Simulation summary

With rev-vdW-DF2, we obtain for monoclinic Ti5Ir6Zn (C2/m, monoclinic) a density of states within about 0.4 eV of the Fermi energy of 0.678 states/eV per atom. Calculations on the (1 1 0) face of tetragonal TiTaIn2 (P4/mmm, tetragonal) (slab thickness = 4.1 Å) with PBEsol yield a surface energy per unit area of 1.45 J m⁻². With PBEsol+D3(BJ), we obtain for monoclinic Bi2In2Ga2Se9 (C2/m, monoclinic) (remark: doubtful: the gap is so narrow that the bands may be crossed or inverted) a calculated bandgap energy of 0.10 eV. Calculations on Mg_In in tetragonal Hf2Nb2In (I4/mmm, tetragonal) (on 1 of 5 sublattice sites) with r2SCAN yield a density of states within about 0.4 eV of the Fermi energy of 0.850 states/eV per atom. Calculations on a vanadium-on-Ge substitution in monoclinic Cu2GeTe3 (Cm, monoclinic) (on 1 of 5 sublattice sites) with r2SCAN (remark: doubtful: the average over energy may be far from the value at the Fermi level itself, and can even change the other way) yield a density of states within about 0.4 eV of the Fermi energy of 0.249 states/eV per atom. Calculations on V_Yb× (12-fold site) in tetragonal YbSi3 (I4/mmm, tetragonal) (Yb-rich limit, 64-atom supercell) with MACE-MPA-0 (machine-learned potential) yield a formation energy of 2.87 eV. With HSE06, we obtain for Lu_Y× in monoclinic La2YLuO6 (P2_1/c, monoclinic) (40-site supercell, all Δμ = 0 relative to the elemental phases) a formation energy of 0.01 eV. Calculations on the (1 0 0) face of tetragonal SmZn2Al2 (I4/mmm, tetragonal) (slab thickness = 6.2 Å) with PBEsol (remark: not the ground state) yield a mean nearest-neighbor separation of 2.620 Å, a vertical distance between the film's topmost and bottommost nuclei of 4.167 Å and a minimum interatomic distance of 2.378 Å.